Simulation summary

Formula  Symmetry  Functional  Remark  E$_{form}$ [eV per atom]
Bi$_4$Ca$_4$Sr$_3$BaS$_2$  No. 38  MS2  doubtful: it includes the strain energy of another functional's geometry  -1.32
Co6Pd2SiGe3  P3m1  DFT (LDA)  doubtful: it includes the strain energy of another functional's geometry  -0.28
Pd$_4$NbTa  No. 65  DFT-PBEsol  -  -0.43
Zn$_3$Se$_2$Te  No. 157  PET-OMAD-S (machine-learned potential)  -  -0.56
Al$_3$AgNi  No. 8  rev-vdW-DF2  doubtful: it includes the strain energy of another functional's geometry  -0.22
Ir$_4$Ti$_3$HfCa$_2$  No. 21  DFT-r2SCAN  -  -0.82
Pd$_2$RuMg$_3$Si$_3$  No. 189  DFT-r2SCAN  -  -0.49
Zn$_5$MgSe$_6$  No. 146  DFT-r2SCAN  -  -0.94
NbW$_5$Ta$_6$  No. 71  MACE-MPA-0 (machine-learned potential)  -  -0.09
ZrGeSi4N8  I-4  DFT (LDA)  doubtful: it includes the strain energy of another functional's geometry  -1.19
In$_4$PBi$_2$Sb  No. 82  rSCAN  doubtful: it includes the strain energy of another functional's geometry  -0.17
Cu4CdHgCl8  Amm2  DFT-HSE06  -  -0.76